{"formula": "Ni3Al", "sg": "Pmmn", "case": "(100) facet, 4.0 Å film", "xc": "PET-OMat-S (machine-learned potential)", "surface energy [J/m²]": 1.8}
{"formula": "Ti4CoBi2", "sg": "I4/mcm", "case": "(101) facet, 4.4 Å film", "xc": "PBEsol", "surface energy [J/m²]": 1.6}
{"formula": "La3Ti2N6", "sg": "I4/mmm", "case": "(101) facet, 11.6 Å film", "xc": "OFR2", "remark": "doubtful: it includes the strain energy of another functional's geometry", "surface energy [J/m²]": 1.3}
{"formula": "AuSnBi", "sg": "P3m1", "case": "(11-20) facet, 6.3 Å film", "xc": "PBEsol", "surface energy [J/m²]": 0.6}